Computed values

formula, space group, system, method, remark, result
MgCdS2, "R3m, No. 160", -1% (0001) biaxial strain, PET-OMat-S (machine-learned potential), without LO-TO splitting, highest-frequency Γ mode without LO–TO splitting 325 cm^-1
HfZr3S8, "Cmmm, No. 65", -, r²SCAN, -, ΔHf -1.50 eV atom⁻¹